Calculated properties

crystal, space group, system, functional, mean distance to the nearest neighbour [Å], distance between the film's outermost nuclei [Å], shortest distance between two atoms [Å]
NiRuSi4, "C2/m, no. 12", "(100) surface plane, 18.8 Å film", GGA-PBE, 2.340, 17.08, 2.294